First-principles data

When a N_O center (next to 1 Hf, 1 Ti and 1 V) in Hf2TiVO8 (Cm, #8) (4.17% N doping) is calculated with PBEsol, the lattice constant a is 12.58 Å, the lattice constant b is 3.872 Å, the lattice constant c is 6.635 Å, the mean distance from the doped site to its 3 nearest neighbours is 1.933 Å and the change in volume per atom is 0.166 %.

When HfZr3 (P63/mmc) is calculated with PBEsol, the lattice constant a is 6.360 Å and the lattice constant c is 5.074 Å.

When ScAuGe (F-43m, #216) is calculated with r²SCAN, the lattice constant a is 6.235 Å, the density is 8.621 g/cm³, the mean distance to the nearest neighbour is 2.700 Å and the mean distance from Ge to its 4 nearest neighbours is 2.700 Å.

When TaVN (P4/nmm, #129) is calculated with PBE, the lattice constant a is 3.070 Å, the lattice constant c is 7.469 Å, the density is 11.60 g/cm³, the mean distance to the nearest neighbour is 2.137 Å and the shortest distance between two atoms is 2.110 Å.

Measurements on SnO2 (P42/mnm) find a = 4.738, c = 3.188 Å (rutile, 299 K, X-ray diffraction) and a density of 7 g/cm³ (tetragonal). We ran PBEsol on rutile SnO2 and found that its lattice constant a is 4.771 Å, its lattice constant c is 3.213 Å, its density is 6.844 g/cm³, its mean distance to the nearest neighbour is 2.066 Å and its shortest distance between two atoms is 2.066 Å.

When In2ScAlO6 (P-6m2, #187) is calculated with PBEsol, the lattice constant a is 3.362 Å and the lattice constant c is 12.14 Å.

When Sc4In3N7 (P-1, #2) is calculated with PBEsol, the lattice constant a is 3.236 Å, the lattice constant b is 7.211 Å and the lattice constant c is 7.832 Å.

We ran PBEsol on ordered CoGe0.4Si0.6 (C2/m, #12) and found that its lattice constant a is 12.74 Å, its lattice constant b is 3.858 Å, its lattice constant c is 4.804 Å, its density is 7.857 g/cm³, its mean distance to the nearest neighbour is 2.347 Å and its β of the conventional cell is 110.2 °.